At the HISS level, MnFePt2Ni8 (space group C2/m, no. 12) shows a volume of 12.9 Å³ per atom.
At the GGA-PBEsol level, BaLa2Mn (space group R3m) shows a volume of 34.5 Å³ per atom.
At the GGA-PBEsol level, Ba4RhAsBrCl (space group P2/m, no. 10) shows a volume of 34.3 Å³ per atom.
According to DFT-LDA, InGaZnO4 (space group R3m, no. 160) has a volume of 11.4 Å³ per atom.